formula  space group  method  volume [Å³ per atom]
Al2BaGeO6  C2/c, #15  DFT-r2SCAN  14.1
Y5As2O10Br  C2/m, #12  DFT-r2SCAN  14.6
PaO2I  Cmcm, #63  r2SCAN+rVV10  23.6
AuPdNb2  Cmmm, #65  DFT-r2SCAN  16.7